Calculated properties

| compound | symmetry | theory | result |
|---|---|---|---|
| CuGa2Ti2 | P4/mbm | r2SCAN meta-GGA | NN Cu–Ga separation 2.40 Å; NN Ti–Ga separation 2.62 Å |
| AsFe2MgO4 | C2/c | r2SCAN+U | NN Fe–O separation 1.99 Å; NN As–O separation 2.09 Å; NN Mg–O separation 2.11 Å |